Calculated properties

| formula | space group | functional | remark | result |
|---|---|---|---|---|
| B$_5$P$_2$As$_2$Sb | R3m | PBEsol | - | hole mass (harmonic mean over directions) 0.319 m_e; shear modulus (Hill average) 125.4 GPa; Young's modulus (Hill average) 290.0 GPa; elastic constant C11 317.7 GPa; elastic constant C12 56.62 GPa |
| ZrLu$_2$O$_5$ | C2/c | HSE06 | - | density 7.879 g/cm³; mean distance to the nearest neighbour 2.103 Å; lattice constant a 11.45 Å; lattice constant b 5.474 Å; lattice constant c 7.594 Å; β of the conventional cell 112.6 ° |
| Pt$_2$VHf | Imma | PET-OMAD-S (machine-learned potential) | doubtful: the cell and its end members may not have kept one structure | energy of mixing from HfPt and VPt in the P4/nmm structure 61.41 meV/atom |
| Mg$_2$BaGe$_2$ | I4/mmm | r2SCAN | doubtful | resistivity at 300 K 66.0 μΩ cm |